- Co3CeB2 in P6/mmm, no. 191: PBE bulk modulus 211 GPa
- BeCuLi in P4/nmm, no. 129: r2SCAN bulk modulus 50 GPa
- CrB-type ScSi in Cmcm, no spin: PBE bulk modulus 102 GPa
- SrAg2O2 in I41/amd, no. 141: r2SCAN bulk modulus 75 GPa
- Zn4Pd5Sr3 in C2/m, no. 12: r2SCAN bulk modulus 81 GPa
- SnGaIr2La in P4/nmm, no. 129: r2SCAN bulk modulus 140 GPa
- Cd3Ti2C in P63/mmc, no. 194: r2SCAN bulk modulus 96 GPa
- C20Sb3O2F5 in P1, no. 1: r²SCAN+rVV10 bulk modulus 75 GPa
- Fe2RhAu2 in I4/mmm: r2SCAN bulk modulus 173 GPa
- FePd2Cu2Be5 in P4/mmm: r2SCAN bulk modulus 163 GPa
- Cs2Hg3S4 in C2/c, no spin: r²SCAN+rVV10 bulk modulus 17 GPa
- NaAlH4 (sodium alanate) in C2, no. 5: PBE bulk modulus 10 GPa
- Os (osmium) in P6/mmm, no. 191, treated as non-magnetic: r2SCAN bulk modulus 329 GPa [lab value: Os (P63/mmc): bulk modulus = 405.2 GPa (300 K)]
- Ir3YB2 in P6/mmm, no. 191: r2SCAN bulk modulus 264 GPa
- La2O2Se (lanthanum oxyselenide) in P-3m1, no. 164: r²SCAN+rVV10 bulk modulus 101 GPa
- Pt3Gd in Pm-3m, no. 221: PBE bulk modulus 166 GPa